r²SCAN+rVV10 run on (HCl)(HI) [Cm] finished: m_e* at 3° from [101] = 0.31 m₀, effective electron mass in the b direction = 1.8 m₀, m_e* at 5° from [10−1] = 2.0 m₀
r2SCAN run on BaPtV2O8 [P-3] finished: in-plane (ab) electron effective mass = 2.9 m₀, c-axis electron effective mass = 30 m₀
r²SCAN+U+rVV10 run on CsSrMnBr5 [C2/c] finished: effective electron mass in the b direction = 0.37 m₀, effective electron mass at 18° to the a* axis = 0.38 m₀, electron effective mass m_e* at 18° from c = 0.43 m₀
r²SCAN+rVV10 run on C15H19BBr2Fe [P-1] finished: electron effective mass at 7° from the a axis = 2.1 m₀, m_e* at 7° from [011] = 9.7 m₀, m_e* at 21° from [01−1] = 10 m₀
r2SCAN run on KPaN2 [R-3m] finished: in-plane (ab) electron effective mass = 3.9 m₀, c-axis electron effective mass = 1.4 m₀
r²SCAN+rVV10 run on RbSmGeSe4 [P212121] finished: effective electron mass in the b direction = 0.44 m₀, electron effective mass along the a axis = 2.0 m₀, c-axis electron effective mass = 12 m₀
r²SCAN+rVV10 run on FrAu3S2 [P-3m1] finished: in-plane (ab) electron effective mass = 0.33 m₀, c-axis electron effective mass = 0.39 m₀
r²SCAN+rVV10 run on PbSn3Br8 [R-3m] finished: in-plane (ab) electron effective mass = 0.34 m₀, c-axis electron effective mass = 2.5 m₀
r2SCAN run on Eu2Si5N8 [Pmn21] finished: c-axis electron effective mass = 0.62 m₀, electron effective mass along the a axis = 1.9 m₀, effective electron mass in the b direction = 9.8 m₀
r2SCAN run on K2Cu3Ge5O14 [P-1] finished: m_e* at 23° from [1−10] = 4.4 m₀, m_e* at 16° from [110] = 13 m₀, conduction-band effective mass at 6° from the normal to the (001) plane = 38 m₀
r²SCAN+rVV10 run on C16H10ClNO2 [P-1] finished: electron effective mass at 4° from the a axis = 6.1 m₀, conduction-band effective mass at 13° from the normal to the (001) plane = 10 m₀
r2SCAN run on NaLiCuF4 [Imma] finished: effective electron mass in the b direction = 4.2 m₀, c-axis electron effective mass = 17 m₀
r²SCAN+U+rVV10 run on Sr2FeO3Br [P4/nmm] finished: in-plane (ab) electron effective mass = 20 m₀
r2SCAN run on Na2CuZnF6 [P21/c] finished: electron effective mass m_e* at 3° from c = 7.6 m₀, effective electron mass in the b direction = 8.5 m₀, effective electron mass at 3° to the a* axis = 13 m₀
r2SCAN run on K3In3RuO8 [R-3m] finished: in-plane (ab) electron effective mass = 5.9 m₀
r2SCAN run on K2SiH5F [I4mm] finished: in-plane (ab) electron effective mass = 0.58 m₀, c-axis electron effective mass = 0.60 m₀
r²SCAN+rVV10 run on Cs3VO3S [P21/m] finished: effective electron mass in the b direction = 3.0 m₀, electron effective mass at 19° from the a axis = 3.4 m₀, conduction-band effective mass at 19° from the normal to the (001) plane = 6.1 m₀
r²SCAN+rVV10 run on BaCa2SnBr8 [P2/m] finished: m_e* at 2° from [10−1] = 0.35 m₀, electron effective mass along [101] = 6.5 m₀
r²SCAN+rVV10 run on HfSeS [C2/m] finished: effective electron mass in the b direction = 0.33 m₀, electron effective mass m_e* at 9° from c = 0.41 m₀, effective electron mass at 9° to the a* axis = 1.1 m₀
r2SCAN run on AgZnPO4 [P21/c] finished: electron effective mass perpendicular to the ab plane = 0.44 m₀, electron effective mass along the a axis = 0.49 m₀, effective electron mass in the b direction = 0.55 m₀
r²SCAN+U run on K2Mn3(SO4)3(OH)2·2H2O [Cmc21] finished: c-axis electron effective mass = 0.51 m₀, effective electron mass in the b direction = 0.53 m₀, electron effective mass along the a axis = 0.60 m₀
r²SCAN+rVV10 run on YbBrCl2 [C2/m] finished: m_e* at 15° from [101] = 8.2 m₀, effective electron mass in the b direction = 23 m₀, m_e* at 11° from [10−1] = 41 m₀
r²SCAN+rVV10 run on K2TlRhCl8 [P2/m] finished: m_e* at 10° from [101] = 1.5 m₀, effective electron mass in the b direction = 3.0 m₀, electron effective mass along [10−1] = 5.3 m₀
r2SCAN run on GaSnO(BO3) [Pnma] finished: effective electron mass in the b direction = 0.47 m₀, c-axis electron effective mass = 0.88 m₀, electron effective mass along the a axis = 3.4 m₀
r2SCAN run on RbK2Mg2F7 [I4/mmm] finished: in-plane (ab) electron effective mass = 0.57 m₀, c-axis electron effective mass = 0.74 m₀
r²SCAN+rVV10 run on Cu2CdI4 [P-42m] finished: in-plane (ab) electron effective mass = 0.25 m₀, c-axis electron effective mass = 0.26 m₀
r²SCAN+rVV10 run on RbKFe2S4 [C2] finished: electron effective mass m_e* at 3° from c = 2.1 m₀, effective electron mass at 3° to the a* axis = 8.6 m₀, effective electron mass in the b direction = 18 m₀
r²SCAN+rVV10 run on Bi2CdF12 [P-1] finished: effective electron mass at 8° to the b* axis = 0.81 m₀, electron effective mass m_e* at 16° from c = 0.82 m₀, electron effective mass at 15° from the a axis = 0.86 m₀
r2SCAN run on T-YTaO4 finished: in-plane (ab) electron effective mass = 1.8 m₀, c-axis electron effective mass = 26 m₀
r2SCAN run on Yb(CO3)(OH) [P212121] finished: c-axis electron effective mass = 29 m₀, electron effective mass along the a axis = 35 m₀
r²SCAN+rVV10 run on NaLa6OsI12 [R-3] finished: in-plane (ab) electron effective mass = 25 m₀
r²SCAN+rVV10 run on K3HoBr6 [P21/c] finished: effective electron mass in the b direction = 4.6 m₀, electron effective mass m_e* at 14° from c = 8.8 m₀, effective electron mass at 14° to the a* axis = 15 m₀